DFT results

- Hf3Cr2FeAu3Si6 [F222]: r2SCAN mean distance from Cr to its 8 nearest neighbours 2.623 Å